DFT results

4H-SiC (P63mc), B on C's site next to interstitial F, 4H polytype, charge -1, spin 1/2, on the quasi-cubic site of C, about Cs symmetry, nucleus: C with 4 Si at 1.87 to 1.89 Å, 3.02 Å from the atom with the most spin, mean of 2 alike / r2SCAN on HSE06 geometries (remark: this charge is never the stable one) / net spin on the atom (in its Voronoi cell) 0.032 electrons
clean MgO(100), F atom (bonded to 5 Mg of the surface) of the adsorbed product of the step WF6 → WF5* + F*, θ = 0.71 nm⁻² / PBEsol ΔSCF on r2SCAN+rVV10 geometries (remark: its lab check passed, but had no case like this; the product may have lower forms) / core-level F 1s binding energy (from the vacuum level of the adsorbate-free surface, calibrated to one measured line) 690.26 eV
clean bixbyite Y2O3(111) surface, etch step *Y + *OH + HBr(g) → *Y-Br + H2O(g) (HBr turning OH into H2O; once the site has reacted with 1 HBr), 1.94 nm² slab model / r2SCAN+rVV10 / length of the new Y-Br bond in the product 2.95 Å
HCHO(a) → CH2(a) + O(a) on the Ru(0001) surface with a preadsorbed oxygen density of 11.8 atoms/nm², lateral cell area: 1.02 nm² / optB88-vdW//rev-vdW-DF2 (remark: the same calculation in rev-vdW-DF2 missed its lab check on clean surfaces' barriers; the barrier may be too high, as the path starts above the reactants' lowest state; the layer rearranges into a higher form than its reference, and a lower one may exist) / activation barrier from the adsorbed reactant 1.30 eV / reverse activation barrier from the separately adsorbed products 1.19 eV / energy of the transition state relative to the gas-phase reactant 0.83 eV / energy of the transition state less that on the clean surface, both relative to the gas 1.38 eV
amorphous In-Ga-O with In:Ga = 2:1, H atom (neighbours In at 1.73 Å (which has 4 O); nearest O at 2.26 and 2.67 Å; H at 1.287 Å) at two interstitial H from a split H2 (charge 0; as one H on metal and a hydroxyl; the metals nearest to either H are In at 1.7 Å, Ga at 2.5 Å, In at 2.7 Å, In at 2.8 Å and In at 3.0 Å) / HSE06 on r2SCAN geometries (remark: such values missed their lab check, which had only other elements; a learned potential made the glass) / quadrupole coupling C_Q of ²H 0.071 MHz / field-gradient asymmetry η 0.24
anatase TiO2 with 1 Pb for Ti and 2 Ta for Ti in 16 formula units, lowest arrangement found, stress-free, space group P1 / r2SCAN+rVV10 (remark: not checked against measurements) / share of O in the valence band edge 0.64 / share of Pb in the valence band edge 0.26 / share of Ti in the valence band edge 0.08 / share of Ti in the conduction band edge 0.94
Hf2Si2O5N2 in the amorphous state, reaction Si-O + HCl → Si-Cl + H-O of one molecule with one Si-O bond, at one 1.58 Å bond chosen for a low-energy saddle point, where the Si under attack has 4 O neighbours and the leaving O has 1 Si and 1 Hf, its other bond lying at 139° to this one / rev-vdW-DF2 on r2SCAN+rVV10 geometries (remark: the same calculation in r2SCAN+rVV10 missed its lab check on reaction energies; a learned potential made the glass; other bonds change too; the search is unsure in glasses with a metal; the molecule splits at another bond first; the attacked bond doesn't fully break) / reaction energy (from the free gas and the empty glass, negative if favourable) 0.53 eV
hafnon (HfO4Si), Cu_Hf defect, μ_tot(q = -1) = 2 μB, μ_tot(q = -2) = 1 μB / HISS (remark: such values missed their lab check) / relaxation energy (charge -1, from the geometry of charge -2) 1.25 eV / Huang Rhys factor (charge -1, from the geometry of charge -2) 29 / effective phonon energy (charge -1, along the -1/-2 configuration coordinate) 36 meV / relaxation energy (charge -2, from the geometry of charge -1) 1.29 eV / Huang Rhys factor (charge -2, from the geometry of charge -1) 52 / effective phonon energy (charge -2, along the -1/-2 configuration coordinate) 20 meV
[WOCl(OH)2(H2O)2]/[WCl(OH)4(H2O)]⁻ couple in aqueous solution / PBE0-D3(BJ)/SMD//B3LYP-D4 with 12 explicit outer waters (remark: the method's mean absolute error on like measurements is 0.19 V) / standard reduction potential vs SHE -0.91 V
bare amorphous Al2O3, Cl atom (in Cl3Zr; bonded to Zr; one of 2 alike) of reacted ZrCl4 (split into Cl3Zr (on Al and O) and Cl (on Al)), coverage 0.90 per nm² / r2SCAN ΔSCF on r2SCAN+rVV10 geometries (remark: its lab check passed, but had no case like this; one small patch, and a learned potential made the glass; other products may be lower) / core-level Cl 2p3/2 binding energy (from the vacuum level of the adsorbate-free surface, calibrated to one measured line) 204.92 eV
reaction HN(CH3)2* → N(CH3)2* + H* on Al-terminated γ-TiAl(110) precovered with 17.5 Al per nm², lateral cell area: 1.37 nm² / r2SCAN+rVV10//rev-vdW-DF2 (remark: not checked against measurements; the slab's lower magnetic state isn't used) / reaction energy (each species adsorbed separately) -0.41 eV
amorphous In-Ga-O with In:Ga = 1:5, O atom (bonded to 1 In and 2 Ga; 3.32 Å from the defect) at interstitial H (charge +1; as a hydroxyl; nearest metals Ga at 2.5 Å, Ga at 2.6 Å, In at 2.7 Å, Ga at 3.2 Å and Ga at 3.4 Å) / HSE06 on r2SCAN geometries (remark: such values missed their lab check; a learned potential made the glass; includes a lasting rearrangement of the glass) / quadrupole coupling C_Q of ¹⁷O 4.93 MHz
amorphous indium gallium zinc oxide with an atomic ratio of In:Ga:Zn = 10:1:1, mean spectrum of 8 random O atoms, quenched sample no. 6, free of defects, convolved with a 1 eV broadening function, energies calibrated on the observed peak of ZnO / LAK with a full core hole on r2SCAN geometries (remark: not checked against measurements; a learned potential made the glass) / peak cross-section of the O K-edge absorption (1st of 2 peaks) 0.93 Mb / peak cross-section of the O K-edge absorption (2nd of 2 peaks) 0.70 Mb
alpha-O2Te (P4_12_12, tetragonal), Mn_Te defect / DD-RSH-CAM (remark: less sure for a partly filled d or f shell; a charge may not be stable; the host's gap may be too wide; this method missed its lab check) / transition level above valence band (+3/+2) 0.28 eV / transition level below conduction band (+3/+2) 4.69 eV / transition level above valence band (+2/+1) 0.29 eV / transition level below conduction band (+2/+1) 4.68 eV / transition level above valence band (+1/0) 0.49 eV / transition level below conduction band (+1/0) 4.48 eV
ordered Sc0.125Al0.875N (Cm, monoclinic), Cl_i defect, alloy with an ordered atomic arrangement / HSE06 (remark: a lower state may be missing; not converged with the cell's size; the host's gap may be too narrow; the guest may have taken a host atom's site; this method missed its lab check) / transition level above valence band (+2/+1) 1.13 eV / transition level below conduction band (+2/+1) 4.22 eV
amorphous indium gallium zinc oxide with an atomic ratio of In:Ga:Zn = 1:2:1, O atom (bonded to 2 Ga and 2 Zn; 3.65 Å from the defect) at an O vacancy with one H 3.9 Å away (charge -1; as H on metal; the missing O was bonded to 1 In, 2 Ga and 1 Zn; the metals nearest to the vacant site are Ga at 1.8 Å, In at 2.0 Å, In at 2.2 Å, Zn at 2.5 Å and In at 3.2 Å) / HSE06 on r2SCAN geometries (remark: such values missed their lab check; a learned potential made the glass; the structure isn't a minimum in HSE06; metals trap two of the electrons, and in HSE06 such forms are almost never as stable as charge +1; the sign means little, as η is near 1) / quadrupole coupling C_Q of ¹⁷O 3.84 MHz